formula & case & functional & remark & result \\
\hline
reaction Ru(Me-amd)2(CO)2* → Ru(CH3NC(CH3)NCH2)(Me-amd)(CO)2* + H* on Ru(0001) precovered with 5.7 CO per nm² & 1.59 nm² cell, Me-amd: N,N'-dimethylacetamidinate & harmonic transition-state theory on RPBE//rev-vdW-DF2 & may be too fast, as any rise to the separated fragments isn't counted & log10 of the reactive sticking coefficient at 300 °C, neglecting site blocking by the layer -28.8 \\
MoO$_{2}$Br$_{2}$* dissociation to MoO$_{2}$Br* + Br* on B/Mo(110) with 23.2 B atoms/nm² & surface cell area 1.12 nm² & harmonic transition-state theory on RPBE//rev-vdW-DF2 & the saddle has no imaginary mode on a rigid slab; may be too fast, as any rise to the separated fragments isn't counted & base-10 logarithm of the reactive sticking coefficient at 300 °C -3.4 \\